First-principles data

## ThRhP [P-3m1]
r2SCAN meta-GGA results
enthalpy of formation: -1.45 eV per atom

## manganese(II) bromide [Pnnm]
r2SCAN+U results
enthalpy of formation: -1.23 eV per atom
observed: MnBr2 (P-3m1): formation enthalpy = -92 kcal/mol (298 K, from Mn(s) and liquid Br2, evaluated from literature data)

## U5CS3 [P63/mcm], treated as non-magnetic
r2SCAN meta-GGA results
enthalpy of formation: -0.79 eV per atom

## ordered Sn0.125Si0.875 [I-42m]
DFT (PBE) results
enthalpy of formation: 0.06 eV per atom

## Ti2Ga3 [P4/m]
DFT (PBE) results
enthalpy of formation: -0.46 eV per atom

## MgMnSe2 [I-42d]
DFT-LDA results
enthalpy of formation: -0.64 eV per atom

## Y2Co15Ga2 [R-3m]
r2SCAN meta-GGA results
enthalpy of formation: -0.09 eV per atom

## gadolinium dioxymonocyanamide [P-3m1]
r2SCAN+rVV10 results
enthalpy of formation: -2.36 eV per atom

## cesium nitrite [Amm2]
r2SCAN+rVV10 results
enthalpy of formation: -1.04 eV per atom
observed: CsNO2 (Pm-3m): formation enthalpy = -85 kcal/mol (298 K)

## NpIr2Ge2 [C2/m]
r2SCAN meta-GGA results
enthalpy of formation: -0.54 eV per atom

## thallium calcium chloride [Cmcm]
r2SCAN+rVV10 results
enthalpy of formation: -2.19 eV per atom

## LiCoPdF6 [P-31c]
DFT (PBE) results
enthalpy of formation: -1.81 eV per atom